Calculations on ScPt2Al3 [P6/mmm] (on the lattice of YPt2Al3) with r²SCAN yield a softest optical mode frequency at q = 0 (negative if unstable) of 66.19 cm-1.
With PBEsol, we obtain for NaKSe [R-3m] (remark: doubtful: the cell is unstable against strain in DFT) a second-order elastic constant C11 of 19.76 GPa, a second-order elastic constant C12 of 31.77 GPa, a second-order elastic constant C13 of -3.19 GPa, a second-order elastic constant C33 of 24.64 GPa and a second-order elastic constant C44 of -22.08 GPa.
With r²SCAN, we obtain for Ge3Si3C2 [Pmm2] (at 1.5 GPa) an atomic volume of 15.6 Å³ per atom.
Calculations on Zr3SnO8 [I-42m] with SevenNet-0 (machine-learned potential) yield an atomic volume of 11.9 Å³ per atom.
With PBE0, we obtain for SnSc4Te7 [P-3m1] a calculated VBM–CBM gap of 1.31 eV.
Calculations on Cd2ZnTe3 [P3m1] with Stillinger-Weber (force field) (remark: without LO-TO splitting) yield a highest Γ-point phonon frequency of 263 cm-1.
Calculations on CoPd3 [P4/mmm] with PBEsol+DMFT yield a largest lasting magnetic moment of any d shell in the paramagnetic regime of 1.873 μ_B and a max. instantaneous d moment of 2.010 μ_B.
With r2SCANh, we obtain for chalcopyrite AgGaSe2 [I-42d] a calculated VBM–CBM gap of 1.40 eV. Experiment gives it a band gap of 1.8 eV.
With MACE-MPA-0 (machine-learned potential), we obtain for CsAg2CeCl6 [R3] a formation energy from the elements of -1.58 eV/atom.
Calculations on ScGaWO6 [P-31c] with evGW0@r2SCAN yield a calculated VBM–CBM gap of 4.06 eV.
With r²SCAN, we obtain for Y6Zn3AlGa2 [Immm] a mean Ga–neighbor distance (8 nearest neighbors) of 3.084 angstrom.
With r²SCAN, we obtain for IrAl [P3m1] a N(E) within ~0.2 eV of EF of 0.531 states/eV per atom, a ħω_p (directional average) of 5.526 eV, a ħω_p,ab of 6.155 eV, a Drude plasma frequency for light polarized along c of 3.977 eV, an orientation-averaged ρλ product of 9.524 10⁻¹⁶ Ω m² and a (ρλ)_ab of 7.685 10⁻¹⁶ Ω m².
Calculations on Ge4PbC3 [P3m1] (on the lattice of Ge4SnC3) with PBEsol yield a softest optical mode frequency at q = 0 (negative if unstable) of 48.85 cm-1.
Calculations on Pd2CuZn [C2/m] with HSE06 yield a formation energy from the elements of -0.38 eV/atom.
Calculations on β-Nb2N [P-31m] with PBEsol yield a N(E) within ~0.2 eV of EF of 0.390 states/eV per atom.
With PET-OMAD-S (machine-learned potential), we obtain for SrIn2P2 [R-3m] a second-order elastic constant C44 of 37.67 GPa, a Poisson's ratio νH in the Hill approximation of 0.225, a polycrystalline longitudinal sound velocity of 4.565 km/s, a vt (polycrystal) of 2.719 km/s and an elastic Debye temperature θD of 303.6 K.